Calculated properties

## InAlBAs3 in Pmn21
r2SCAN meta-GGA results
remark: without LO-TO splitting
highest Γ-point phonon frequency: 590 cm-1

## Ba<sub>4</sub>CaTe<sub>5</sub> in I4/mmm, ε<sub>biax</sub> = +1.6% in the (110) plane
r2SCAN meta-GGA results
remark: without LO-TO splitting
highest Γ-point phonon frequency: 155 cm-1